Calculated properties

bare (-111) surface of monoclinic HfO2, C atom (bonded to 3 H and Si; one of 3 alike) of intact adsorbed SiHMe3, at a coverage of 0.76/nm² / HSE06 ΔSCF on r²SCAN+rVV10 geometries (remark: not checked against measurements) / core-level C 1s binding-energy shift (relative to C bonded to 3 H and Si in gaseous SiHMe3): -0.15 eV
3C-SiC (space group F-43m), B on C's site next to B on C's site, 3C polytype, charge -1, spin 1/2, about C2v symmetry, nucleus: Si with 4 C at 1.88 to 1.89 Å, 4.79 Å from the atom with the most spin, mean of 2 alike / PBEsol on HSE06 geometries / spin-up minus spin-down electron count in the atom's Voronoi cell: 0.008 electrons
H/Si(111), reaction GeH3SiH3(g) + H* → SiH3* + GeH4(g) (exchange with a surface group; the molecule's Si atom gives one of its own H atoms to the leaving group, and takes the surface's) at a surface Si atom, 1.15 nm² supercell / RPBE//r²SCAN+rVV10 (remark: not checked against measurements) / E(pre-reaction complex) − E(surface) − E(gas-phase reactant): 0.13 eV / reaction energy after byproduct desorption, relative to the separated reactants: 0.05 eV / energy of the adsorbed products relative to the separated reactants, prior to desorption: 0.16 eV / ΔE_des (gaseous product): -0.11 eV
the reaction Ru(CH2CHCHCH2)(CO)3* + O* → Ru(CH2CHCHCH2)(CO)2* + CO2* on Ru(0001) precovered with 10.1 O per nm², 1.59 nm² cell / rev-vdW-DF2 (remark: the barrier may be too high, as the path starts above the reactants' lowest state; the barrier may be too low, as DFT didn't follow the whole path; a lower path may have been missed) / length of the breaking Ru-C bond in the transition state: 2.66 Å / C···O distance in the TS geometry (bond making): 1.87 Å / transition-state imaginary-mode wavenumber with immobile slab atoms, sign dropped: 450 cm-1 / q_ads(TS), net Bader charge: -0.16 e / ZPE difference between transition state and initial state: -0.04 eV
Al3Ir (space group P63/mmc), Na3As-type crystal, [10-10] tensile test, cell otherwise free to relax / DFT-r2SCAN / transverse strain along [-12-10] at 1% tensile strain: -0.7 % / transverse strain along [-12-10] at 2.5% tensile strain: -1.5 % / transverse strain along [-12-10] at 5% tensile strain: -2.9 % / transverse strain along [-12-10] at 7.5% tensile strain: -3.9 % / transverse strain along [-12-10] at 10% tensile strain: -4.7 % / transverse strain along [-12-10] at 12.5% tensile strain: -5.5 %
the gas-phase abstraction Rh(EtCp)(chd) + Br → Rh(cyclo[CH2CHCHCHCHCH])(EtCp) + HBr, chd: 1,3-cyclohexadiene / r²SCAN-D4//ωB97X-D3(BJ) (remark: the same calculation in ωB97M-V missed its lab check on transition metals' reaction enthalpies) / heat of reaction ΔH at 298 K: -32.9 kJ mol⁻¹
bixbyite yttrium oxide, interstitial Zn atom (Zn_i), in the energetically most favorable arrangement on its migration route / DFT-HSE06 (remark: not checked against measurements) / relaxation volume (charge state +2, electron reservoir at the VBM): 10.9 Å3 / ΔV_rel (q = +2, E_F = E_C): 20.1 Å3
antipolar o-phase (Pbca) of ZrO2 in which N replaces 3.12% of the host anions and charge-balancing vacancies take up 1.56% of the O sublattice, in its most stable orientation for a coherent match to the (111) plane of the polar polymorph under +2% biaxial strain, Zr32O61N2 supercell / r²SCAN+rVV10 / effective number of nearest neighbors of Zr: 6.7 / average first-shell bond length of Zr: 2.163 Å / effective number of nearest neighbors of O: 3.4 / average first-shell bond length of O: 2.162 Å / effective number of nearest neighbors of N: 3.8 / average first-shell bond length of N: 2.141 Å
bare Cu(111) slab, Cl atom (bonded to W, and to 2 Cu of the surface; one of 2 alike) of intact adsorbed WCl5, at a coverage of 1.14/nm² / r²SCAN+rVV10 (remark: may be in another magnetic state) / internuclear distance of the chlorine-tungsten bond: 2.51 Å / d_min(Cl_ads–Cu_surf): 2.44 Å / d_max(Cl–Cu) to the surface: 2.47 Å / height h above the top non-H atom of the adsorbate-free slab: 2.1 Å
amorphous In-Zn mixed oxide with a molar In-to-Zn ratio of 1:2, mean spectrum of 8 random O atoms, sample 7, generated by quenching, no defect introduced, smeared by 1 eV, energy axis anchored to the peak position measured for ZnO / r²SCAN with half a core hole (remark: not checked against measurements; a learned potential made the glass) / O K-edge absorption cross section at the 1st of 2 peaks: 0.98 Mb / O K-edge absorption cross section at the 2nd of 2 peaks: 0.99 Mb
molybdenum (space group Im-3m), Mn_Mo-O_i pair, 3.90 Å pair in a 108-site cell, 1 host atom common to both first shells, O–Mo coordination number 6 / DFT-r2SCAN / change in relaxation volume upon pair formation: -0.2 Å3 / greatest distance moved by a host atom: 0.38 Å / partial charge on manganese from Bader analysis: 0.24 e / minimum Mn-Mo distance: 2.63 Å / off-center displacement of Mn: 0.07 Å / partial charge on oxygen from Bader analysis: -1.27 e
trimolybdenum silicide (space group Pm-3n), Nb impurity, element-rich limits at μ_i = μ_i(pure element) or where a vacancy formation energy reaches zero, other compounds neglected / PBEsol on r²SCAN geometries (remark: the same calculation in r2SCAN missed its lab check) / equilibrium E_a for Mo-vacancy-assisted diffusion from the ground-state site, Mo-rich: 5.55 eV / equilibrium activation energy Q for diffusion via Mo vacancies in the Si-rich limit, measured from its lowest-energy site: 5.06 eV
β-Si3N4(0001) termination carrying 6.0 NH2 + 6.0 NH per nm², C atom (in a molecule with no bond to the surface; bonded to 3 H and O; one of 3 alike) of intact adsorbed SiPh(OMe)3, at a coverage of 0.67/nm² / r²SCAN+rVV10 / internuclear distance of the carbon-hydrogen bond: 1.09 Å / internuclear distance of the carbon-oxygen bond: 1.43 Å / height h above the top non-H atom of the adsorbate-free slab: 2.8 Å
non-crystalline In–Ga–Zn oxide with [In]:[Ga]:[Zn] = 2:3:1, Ga atom (with a share of the trapped electrons; neighbours O at 1.84, 1.88 and 1.88 Å; nearest metal In at 2.51 Å; 3.6 Å from the defect) at interstitial H (charge -1; as a hydroxyl; nearest metals Zn at 2.3 Å, Zn at 2.4 Å, In at 2.6 Å, Ga at 2.6 Å and Ga at 2.7 Å) / HSE06 on r²SCAN geometries (remark: such values missed their lab check; a learned potential made the glass; metals trap two of the electrons, and in HSE06 such forms are almost never as stable as charge +1; includes a lasting rearrangement of the glass) / NQCC C_Q for Ga-71: -10.5 MHz / electric field gradient asymmetry parameter: 0.25
amorphous In-Ga mixed oxide with a molar In-to-Ga ratio of 1:1, In atom (neighbours O at 2.12, 2.15, 2.19, 2.20 and 2.39 Å; H at 1.80 Å; nearest metal In at 3.27 Å; 1.8 Å from the defect) at interstitial H (charge -1; as H on metal; nearest metals In at 1.8 Å, In at 2.1 Å, In at 3.1 Å, Ga at 3.3 Å and Ga at 3.3 Å) / DFT-r2SCAN (remark: such values missed their lab check, which had only other elements; a learned potential made the glass; usually not the lowest form at this charge; includes a lasting rearrangement of the glass) / C_Q(¹¹⁵In): 273 MHz / electric field gradient asymmetry parameter: 0.75
N2 adsorbed on bare rutile-phase SnO2(110), associative (non-dissociative) adsorption at 0.78 nm⁻² / r²SCAN+rVV10 / sum of the net atomic Bader charges over the adsorbate: 0.03 e / E_vac(after adsorption) − E_vac(before adsorption): -0.26 eV